Calculated properties

Calculations on thermal ALD of Ru on Ru(0001) using sequential pulses of Ru(DMBD)(CO)3, O2 and H2 (doses: 10 Pa for 2 s then 100 Pa for 10 s then 100 Pa for 10 s, with 5 s purges, dmbd: 2,3-dimethylbutadiene) with a mean-field microkinetic model on optB88-vdW//rev-vdW-DF2 (worse than guessing on published processes) (remark: this model missed its lab check; the model has no sink for the precursor's carbon, so any that stays limits growth; self-limited growth) yield a net Ru deposition per ALD cycle at 200 °C of 1.1 atoms/nm², a net Ru deposition per ALD cycle at 300 °C of 2.9 atoms/nm² and a net Ru deposition per ALD cycle at 400 °C of 2.9 atoms/nm².